{"compound": "HfO2 (hafnium oxide)", "system": "Hf primary knock-on atom (PKA), baddeleyite-type P2_1/c (a < b < c, β = 99°), 7-fold coordinated by O, 192 atoms, T = 0 K, PKA direction [-1 0.71 -0.52], 22° from the direction toward a bonded neighbour, passing 0.8 Å from the O atom 4.9 Å ahead, one run at E_PKA = 32.6 eV", "method": "r2SCAN molecular dynamics", "ΔE_pot at 92.64 fs (relative to the pristine crystal) [eV]": 21.65, "ΔE_pot at 139.06 fs (relative to the pristine crystal) [eV]": 23.80, "ΔE_pot at 205.8 fs (relative to the pristine crystal) [eV]": 22.14, "ΔE_pot at 310.79 fs (relative to the pristine crystal) [eV]": 18.00, "ΔE_pot at 464.54 fs (relative to the pristine crystal) [eV]": 13.35, "ΔE_pot at 697.03 fs (relative to the pristine crystal) [eV]": 11.38}